Crystal  Case  Method  Remark  Result
gas-phase reaction Be(NEt2)2 → Be(NHEt)(NEt2) + C2H4  -  ωB97M-V//PBE0-D3(BJ)  not checked against measurements  enthalpy of reaction at 298 K 76.1 kJ/mol; ΔG_rxn at 298 K and 1 bar 29 kJ/mol; ΔG_rxn at 500 K and 1 bar -5 kJ/mol; ΔG_rxn at 700 K and 1 bar -39 kJ/mol
gas-phase reaction CH3CH(CH3)NH2 → CH3CHCH3 + NH2  -  r2SCAN+rVV10//PBE0-D3(BJ)  not checked against measurements  enthalpy of reaction at 298 K 323.4 kJ/mol
gas-phase reaction Al(CH3O)I2 → Al(CH3O)I + I  -  PBE0-D3(BJ)  not checked against measurements  enthalpy of reaction at 298 K 324.1 kJ/mol; entropy of reaction at 298 K and 1 bar 134 J/(mol K)
gas-phase reaction Al(Me-amd)I2 → AlI2 + Me-amd  Me-amd: N,N'-dimethylacetamidinate  CCSD(T)//PBE0-D3(BJ)  not checked against measurements; the program warned about an electronic state  enthalpy of reaction at 298 K 521.4 kJ/mol
the gas-phase reaction Zr(NHMe)(NMe2)3 → ZrH(NMe2)3 + HN=CH2  -  ωB97M-V//PBE0-D3(BJ)  not checked against measurements  enthalpy of reaction at 298 K 192.8 kJ/mol; ΔG_rxn at 298 K and 1 bar 150 kJ/mol; ΔG_rxn at 500 K and 1 bar 119 kJ/mol; ΔG_rxn at 700 K and 1 bar 87 kJ/mol
gas-phase reaction Zr(CH3O)(MeCp)2(CH3) → Zr(CH3O)(MeCp)(CH3) + MeCp  -  ωB97M-V//PBE0-D3(BJ)  not checked against measurements  enthalpy of reaction at 298 K 387.4 kJ/mol
gas-phase reaction MoOI3 → MoI3 + O  -  rev-vdW-DF2//PBE0-D3(BJ)  not checked against measurements  enthalpy of reaction at 298 K 680.5 kJ/mol
the gas-phase reaction WO2F2 → WOF2 + O  -  CCSD(T)//PBE0-D3(BJ)  not checked against measurements  enthalpy of reaction at 298 K 678.9 kJ/mol
gas-phase reaction Bi(OEt)3 → Bi(OH)(OEt)2 + C2H4  -  PBE0-D3(BJ)  not checked against measurements  enthalpy of reaction at 298 K 66.2 kJ/mol; entropy of reaction at 298 K and 1 bar 160 J/(mol K)
the gas-phase reaction Sr(C5Me5)2 + HF → Sr(C5Me5)F + C5Me5H  -  ωB97M-V//PBE0-D3(BJ)  not checked against measurements  enthalpy of reaction at 298 K -25.4 kJ/mol; ΔG_rxn at 298 K and 1 bar -35 kJ/mol; ΔG_rxn at 500 K and 1 bar -44 kJ/mol; ΔG_rxn at 700 K and 1 bar -53 kJ/mol
gas-phase reaction Mo(NtBu)2(StBu)2 → Mo(NtBu)2(SH)(StBu) + Me2C=CH2  -  r2SCAN-D4//PBE0-D3(BJ)  not checked against measurements  enthalpy of reaction at 298 K 80.3 kJ/mol
exchange reaction SiCl(CH₃)₃(g) + SiH₂Cl₂(g) → SiCl₂(CH₃)₂(g) + SiH₂ClCH₃(g)  -  ωB97M-V//ωB97X-D3(BJ)  not checked against measurements  ΔH_rxn at 298 K -12.6 kJ/mol; ΔrG(100 °C, 1 bar) -15.5 kJ/mol; ΔrG(200 °C, 1 bar) -16.3 kJ/mol; ΔrG(300 °C, 1 bar) -17.1 kJ/mol; ΔrG(400 °C, 1 bar) -17.9 kJ/mol